DFT-r2SCAN gives SnInSb (space group #160) a volume of 29.8 Å³/atom.

WC gives the (100) surface of InAl4PSb4 (space group I-4) (9.6 Å film) (remark: doubtful: it includes the strain energy of another functional's geometry) a surface energy of 0.92 J/m2.

DFT-HSE06 gives the (101) surface of RaCd2P2 (space group I4/mmm) (12.2 Å film) a calculated smallest direct gap of 1.185 eV.

DFT-r2SCAN gives the (11$\bar{2}$0) face of AlFeCu$_{2}$O$_{4}$ (space group #164) (7.0 Å film) an ionization energy of 4.76 eV.

DFT-HSE06 predicts that the (010) face of SnAu$_{2}$Ba$_{2}$ (space group #71) (9.6 Å film) (remark: doubtful) has a work function of 3.22 eV.

HSEsol predicts that the (110) surface of eta-Mn3N2 (space group I4/mmm) (4.0 Å film) (remark: not the ground state) has a calculated band gap of 0.00 eV.

DFT (LDA) gives the (110) face of AgPd$_{4}$Ca$_{5}$ (space group #123) (5.0 Å film) a density of states within about 0.2 eV of the Fermi level of 0.402 states/eV per atom.

DFT-HSE06 gives the (0001) face of Ni$_{3}$Pt$_{3}$Mo (space group #176) (10.7 Å film) a work function of 5.23 eV.

DFT-r2SCAN predicts that the (11-20) surface of CaPtZn2 (space group R3m) (6.5 Å film) has a density of states within about 0.2 eV of the Fermi level of 0.410 states/eV per atom.

rev-vdW-DF2 predicts that the (11-20) surface of Ba2SrCa (space group R3m) (4.2 Å film) (remark: doubtful: the cells may differ in a second way, such as a distortion that only some of them made, so their differences needn't come from the stated change) has a density of states within about 0.2 eV of the Fermi level of 1.619 states/eV per atom.

DFT-PBEsol gives Ba2SnSiGe2 (space group Pc) a density of states within about 0.4 eV of the Fermi level of 0.214 states/eV per atom and an energy of mixing from BaSiGe and BaSnGe in the P2/c structure of 12.32 meV/atom.

DFT-HSE06 gives the neutral point defect La$_{\mathrm{Mg}}$ (next to 2 Cu, 5 La, 4 Mg and 1 Pt) in CuPtLa$_{2}$Mg$_{4}$ (space group #38) (32-atom cell, from the pure elements) (remark: doubtful: it includes the strain energy of another functional's geometry) a formation energy of 1.03 eV.

SevenNet-l3i5+D3(BJ) (machine-learned potential) predicts that the neutral point defect V$_{\mathrm{O}}$ (next to 1 Os) in double perovskite InOsCa$_{2}$O$_{6}$ (40-atom cell, from the pure elements) (remark: not the ground state) has a formation energy of 4.04 eV.

DFT-PBEsol gives ZnSiSbAs (space group #24) a transverse speed of sound in a polycrystal of 2.705 km/s and an elastic Debye temperature of 310.0 K.

DFT-PBEsol predicts that a neutral Ge-on-Rh antisite in Y3RhGe3 (space group P-1) (28-atom cell) has a density of states within about 0.4 eV of the Fermi level of 0.544 states/eV per atom.

DFT-PBEsol predicts that the (110) face of RuNb$_{2}$Te$_{4}$ (space group #12) (10.6 Å film) has a density of states within about 0.2 eV of the Fermi level of 0.523 states/eV per atom.

DFT-PBEsol gives the (010) surface of Ba2Se3 (space group Cmc21) (17.6 Å film) an electron affinity of 2.69 eV.

rVV10 gives ThCaBr$_{6}$ (space group #51) a formation energy of -2.14 eV/atom.

optB88-vdW predicts that the point defect Pd$_{\mathrm{Cu}}$ (site 1 of 3) in Sn$_{5}$Cu$_{6}$Au (space group #187) (1 in 18) has a density of states within about 0.4 eV of the Fermi level of 0.352 states/eV per atom.

DFT-r2SCAN gives a (101) thin film of Zr$_{4}$Mg$_{5}$ (about 8 Å thick ({103} on the underlying tetragonal axes), with Cd for the outermost Mg) a work function of 3.89 eV.

When CaF2 (Fm-3m) is measured, the band gap is 12.0 eV (298 K). HISS gives fluorite CaF$_{2}$ a calculated band gap of 10.50 eV.

TM predicts that the (100) face of In$_{2}$PtSc (space group #139) (11.2 Å film) has a work function of 4.02 eV.

DFT-r2SCAN gives the (11$\bar{2}$0) face of SnGaZr$_{4}$C$_{2}$ (space group #187) (8.3 Å film) a density of states within about 0.2 eV of the Fermi level of 0.549 states/eV per atom.

HSE03+SOC predicts that the (100) face of PbLiCsSe$_{2}$ (space group #12) (7.6 Å film) has a calculated band gap of 2.02 eV.